Simulation summary

W2VNb in F-43m, W-site Fe (next to 4 V and 4 W), with 25% iron | r2SCAN meta-GGA | average DOS within approximately ±0.4 eV of the Fermi level 0.618 states/eV per atom
Hf2Ge in P-62m, Ti substituting for Hf (11-fold site), 1 in 18 | GGA-PBEsol | average DOS within approximately ±0.4 eV of the Fermi level 0.548 states/eV per atom
In2AuSrGe in I4mm, Sr-site Na, on 1 of 5 sublattice sites | N12 | average DOS within approximately ±0.4 eV of the Fermi level 0.303 states/eV per atom
RhMo2V3 in P4/mmm, neutral missing Mo atom, cell size N_atoms = 24 | r2SCAN meta-GGA | average DOS within approximately ±0.4 eV of the Fermi level 0.917 states/eV per atom